hydroxylated monoclinic HfO2(-111), with 2.3 terminal OH and 2.3 bridging OH per nm², O atom (in C2H3O2; bonded to C, and to Hf of the surface; one of 2 alike) of reacted acetic acid (split into C2H3O2 (on Hf) and H (on O)), coverage 0.76 per nm² by HSE06 ΔSCF on r2SCAN+rVV10 geometries (remark: not checked against measurements; other products may be lower) -> ΔBE(O 1s) vs. O bonded to C in AcOH(g) -0.99 eV
LiNbO3-type LiTaO3, ruthenium replacing tantalum (Ru_Ta) by r2SCAN -> minimum Ru–O interatomic distance in charge state -3 2.04 angstrom, Δr(Ru) from the lattice site, q = -3 0.12 angstrom
(0001)-oriented α-Al2O3 with its surface hydroxylated to 15.3 bridging OH per nm², Al atom (bonded to 3 C, and to O of the surface) of intact adsorbed AlMe3, θ = 0.73 nm⁻² by PBEsol ΔSCF on r2SCAN+rVV10 geometries (remark: its lab check passed, but had no case like this; its calibration, in a metal, may not carry over) -> Al 2p3/2 core-level binding energy (CLBE, from the surface's pre-adsorption vacuum level, aligned to one measured peak) 76.80 eV
a 6-atom Fe cluster on monolayer MoS2, lowest flat-lying form by r2SCAN+rVV10 (remark: its magnetic state differs between methods; the flat form isn't level) -> closest Fe···Fe contact within the cluster 2.31 angstrom, d_min(S_surf) 2.18 angstrom, net atomic charge summed over the cluster, Bader method 2.12 e, ms of the cluster (Hirshfeld, net) 18.6 μ_B, adhesion energy from a single-point free-cluster reference at the supported geometry (positive if bound) 5.72 eV
amorphous SiO2 with 1.4 free OH groups per square nanometre, ligand transfer O* + PCl3 → O-PCl2* + Cl*, which hands Cl to a top Si atom (originally bonded to 4 O), 1.45 nm^2 surface supercell by transition-state theory on rev-vdW-DF2//r2SCAN+rVV10 (remark: not checked against measurements; one patch of a glass that a learned potential made; the site is in a strained three-membered ring; the surface is metastable, as it has a lower form) -> base-10 logarithm of the forward rate per unoccupied site in s⁻¹, from the gas at 1 Torr, 150 °C -11.6, base-10 logarithm of the forward rate per unoccupied site in s⁻¹, from the gas at 1 Torr, 250 °C -9.3, base-10 logarithm of the forward rate per unoccupied site in s⁻¹, from the gas at 1 Torr, 350 °C -7.7, log10 of the surface reaction rate constant in s⁻¹ at 150 °C, from the adsorbed state -4.7, log10 of the surface reaction rate constant in s⁻¹ at 250 °C, from the adsorbed state -1.6, log10 of the surface reaction rate constant in s⁻¹ at 350 °C, from the adsorbed state 0.5
a-HfO2/a-In2O3 interface with a nearby oxygen vacancy, 5.4 Å from interface 1 on the amorphous HfO2 side by HISS (remark: one site in one model; one charge is only metastable; a nearby site is lower; a lower state of another sort isn't counted; a lower structure may be missing; the same calculation in HSE06 missed its lab check) -> +2/+1 CTL referenced to the VBM of amorphous In2O3 4.09 eV, +2/0 CTL referenced to the VBM of amorphous In2O3 3.79 eV
gas-phase protolysis Ir(C2H4)2Cp + HI → Ir(C2H4)2I + CpH by r2SCAN-D4//ωB97X-D3(BJ) (remark: the same calculation in ωB97M-V missed its lab check on transition metals' reaction enthalpies) -> enthalpy change from reactants to products at 298 K 82.9 kJ mol⁻¹
gaseous RuCp2, name: bis(cyclopentadienyl)ruthenium by ωB97M-V//ωB97X-D3(BJ) -> VIE 7.31 eV
surface reaction [Ru(CH3C(O)CHC(CH2)O)(acac)]_ad → [Ru(acac)]_ad + [CH3C(O)CHC(CH2)O]_ad on the (10-11) facet of Ru, acac: acetylacetonate by harmonic transition-state theory on rev-vdW-DF2 (remark: this method missed its lab check on barriers) -> base-10 logarithm of the forward reaction rate constant in s⁻¹ at 200 °C 0.1, base-10 logarithm of the forward reaction rate constant in s⁻¹ at 300 °C 2.8, base-10 logarithm of the forward reaction rate constant in s⁻¹ at 400 °C 4.7
polar orthorhombic (Pca21) HfO2 with Dy on 18.8% of the cation sites and compensating vacancies on 4.69% of the O sites, stress-free, one quasi-random Hf26Dy6O61 cell by r2SCAN+rVV10 (remark: the polar phase is strongly distorted) -> effective number of nearest neighbors of Dy 7.0, average first-shell bond length of Dy 2.312 angstrom, effective number of nearest neighbors of Hf 6.5, average first-shell bond length of Hf 2.127 angstrom, effective number of nearest neighbors of O 3.4, average first-shell bond length of O 2.150 angstrom
single Ta-for-Co substitution 3.8 Å under the terminating Si plane of CoSi2(111), tantalum relaxes away from the ideal site by r2SCAN+rVV10 on rescaled rev-vdW-DF2 geometries (remark: the same calculation in rev-vdW-DF2 missed its lab check on pure metals; the thin clean slab is slightly more stable with its upper planes slid) -> Ta-for-Co substitutional energy E_subst (reference states: pure solid Ta, pure ferromagnetic solid Co) 2.18 eV
the gas-phase dissociative ionization e⁻ + InCl2(NMe2) → InCl2 + NMe2⁺ + 2 e⁻ by CCSD(T)//ωB97X-D3(BJ) (remark: not checked against measurements; a ground state's spin is unsure; the ion is taken intact, though it has a lower isomer) -> thermochemical threshold at 0 K 11.43 eV